Computed values

## Ge (Fd-3m) with Bi on 3.12% of the Ge sites (1.4×10²¹ cm⁻³), periodic array of neutral dopants, at the undoped r2SCAN lattice, no spin-orbit coupling, conduction band edge taken at L
DFT-r2SCAN results
remark: not checked against measurements
energy separation of the Γ valley from the lowest conduction band minimum in the undoped crystal: -0.062 eV
change in Γ-valley energy upon doping, measured from the conduction band edge: 0.017 eV
energy of the conduction-band valley 0.81 of the way from the zone centre to X in the undoped crystal, measured from the conduction-band edge: 0.346 eV
doping-induced change in the Δ-valley energy (k = 0.81 ΓX) relative to the conduction band edge: -0.024 eV

## Ge:P (Fd-3m, [P] = 6.8×10²⁰ cm⁻³, 1.56% of Ge sites), periodically repeated neutral dopants, lattice constants fixed at the undoped r2SCAN values, no SOC, L-point conduction band edge
HSE06 on r2SCAN geometries results
remark: not checked against measurements
energy separation of the Γ valley from the lowest conduction band minimum in the undoped crystal: -0.042 eV
change in Γ-valley energy upon doping, measured from the conduction band edge: -0.015 eV
energy of the conduction-band valley 0.81 of the way from the zone centre to X in the undoped crystal, measured from the conduction-band edge: 0.322 eV
doping-induced change in the Δ-valley energy (k = 0.81 ΓX) relative to the conduction band edge: 0.022 eV